crystal, space group, method, calculated electronic band gap [eV], measured
Li4NiRhO6, C2, DFT-HSE06, 1.31, -
Mn2FeGe3, Cmmm, DFT-HSE06, 0.00, -
KYP2O6, C2/c, DFT-HSE06, 6.02, -
La3Al2VO9, C2/m, DFT-HSE06, 2.69, -
PbCuNiF6, C2/c, r2SCAN+U, 2.53, -
MgCd4Te5, I-4m2, DFT-HSE06, 1.85, -
V2Rh2C, R-3m, DFT-r2SCAN, 0.00, -
Pb(N3)Cl, P21/m, DFT-HSE06, 3.83, -
YbMgF4, C2/c, DFT-HSE06, 2.12, -
ordered Rb0.5Na0.5NpBr4, P-1, DFT-HSE06, 3.22, -
LaInGeS4, P21, DFT-HSE06, 2.17, -
K3Pd2H4, Cmcm, DFT-HSE06, 0.00, -
K4OsO4, C2/m, DFT-HSE06, 2.14, -
zirconium trichloride, P63/mcm, DFT-HSE06, 0.00, -
Ca2Cu3Zn2, C2/m, DFT-r2SCAN, 0.00, -
GdNpO5, C2/c, DFT-HSE06, 3.00, -
Na2MnInS4, P2/m, DFT-HSE06, 0.00, -
La(SO4)(OH), P21/c, DFT-HSE06, 7.26, "optical gap 5.18 eV (powder, direct-gap extrapolation, UV-vis absorption)"
K2Mn2(P2O7)F2, Pbcn, r2SCAN+U, 3.83, -
SrCeAg2Br8, P-1, DFT-HSE06, 1.52, -
Tl3La2ScS6, C2/m, r2SCAN+rVV10, 1.69, -
Hf7Co2Sn2, Imm2, DFT-r2SCAN, 0.00, -
KGaNpO5, C2/c, DFT-r2SCAN, 1.87, -
C6H12N2O8, P21/c, DFT-HSE06, 5.57, -